Calculated properties

ordered Mg0.2Hg0.4Zn0.4Te (Imm2), (100) facet, 4.4 Å film | PBEsol | IP: 5.08 eV
Cd2HgTe3 (Imm2), (010) surface, 6.9 Å film | LDA | IP: 5.19 eV
CoPTe (Pmn2_1), (100) facet, 7.2 Å film | HSE06 | IP: 4.94 eV
CaAlSi (I4_1md), (100) facet, 4.2 Å film | LDA | IP: 3.30 eV
PaCl4 (I41/amd), (001) surface, 9.4 Å film | HISS | IP: 7.11 eV
MgIn2Po4 (I-42m), (101) surface, 11.4 Å film | LDA | IP: 4.87 eV
MgZn4S4Te (R3m), (11-20) surface, 7.9 Å film | r²SCAN | IP: 5.75 eV
LiAuS2 (C2/m), (110) facet, 12.6 Å film | r²SCAN | IP: 5.54 eV
Bi3SbS2Te4 (Pm), two-dimensional crystal, 2 layers | TASK (remark: doubtful) | IP: 4.73 eV
indium(II) sulfide, Ge dopant on an In site (Ge_In) in a sheet, 1 in 18 | HSE06 | IP: 4.73 eV
MgPbSSe (P-6m2), (11-20) surface, 4.0 Å film | HSE06 | IP: 5.83 eV
CdSn3Se4 (R-3m), (10-10) surface, 3.6 Å film | HSE06 | IP: 4.78 eV
CsTbS2 (R-3m), (11-20) facet, 4.1 Å film | PBEsol | IP: 3.67 eV
Sb6S4Te5, two-dimensional crystal | MS0 (remark: doubtful) | IP: 5.13 eV
LaAl3O6 (C2/c), (001) surface, 5.4 Å film | PBEsol | IP: 5.60 eV
AcHO2 (P2_1/m), (100) facet, 4.3 Å film | r²SCAN | IP: 4.73 eV